We ran DFT-PBEsol on B20 chromium monogermanide (+0.75% [111] uniaxial strain) and found that its density of states within about 0.2 eV of the Fermi energy is 0.973 states/eV per atom, its DOS spin polarization near E_F is 29.23 %, its maximum spin magnetic moment on a single atom is 0.790 μB, its strain energy per atom is 0.576 meV atom⁻¹ and its uniaxial stress σ (positive in tension) is 1.892 GPa.

We ran DFT-PBEsol on Fe4AlSi3 (P4/mmm) (-0.8% biaxial strain in the (100) plane) and found that its density of states within about 0.2 eV of the Fermi energy is 0.437 states/eV per atom, its strain energy per atom is 2.246 meV atom⁻¹ and its avg. in-plane stress (+ = tension) is -4.314 GPa.

When VSiSe (P4/nmm) is calculated with DFT (LDA), the density of states within about 0.2 eV of the Fermi energy is 0.596 states/eV per atom.

We ran hybrid DFT (HSE06) on tetragonal Lu5 S1 Se4 (I4/mmm) (-3% biaxial strain parallel to (001), zero out-of-plane strain) and found that its density of states within about 0.2 eV of the Fermi energy is 0.264 states/eV per atom.